Task: estimate the DFT-PBEsol result for a neutral nitrogen vacancy (V$_\text{N}$) (site 2 of 4) in Ge$_2$SiN$_4$ [Cc] (28-atom supercell).
Answer: mean radial shift ⟨Δr⟩ of the defect's first neighbours (negative if inward) -0.079 Å and largest atomic shift in the host crystal 0.270 Å